First-principles data

When Sr2Pt2Si in C2/c is calculated with r2SCAN+rVV10, the calculated band-gap energy is 0.00 eV. We ran DFT-r2SCAN on Mo₂TiB₂ in No. 127 and found that its modulus of elasticity in shear is 203 GPa and its tensile modulus is 491 GPa. When Hf₃Sr₂S₈ in No. 12 is calculated with DFT-r2SCAN, the E_f is -2.02 eV atom⁻¹. We ran r2SCAN+rVV10 on pyroxene-type GaBiO₃ and found that its energy separation to the next conduction band at the CBM is 1.86 eV, its smallest energy separation to the next band among states near the valence band maximum is 0.09 eV, its lowest hole effective mass in any crystal direction is 1.33 m0, its m_h* along the heaviest direction is 1.92 m0, its depth of the highest opposite-spin valence state below the valence band maximum is 0.00 eV and its separation ΔE between the top valence band and the next lower band at the hole band edge is 0.56 eV.